* Hf$_5$Ti$_2$C$_7$ (P$\bar{1}$, No. 2), tantalum on the hafnium site (TaHf) (site 3 of 3), 1 out of 10: hybrid DFT (HSE06) substitutional energy 0.06 eV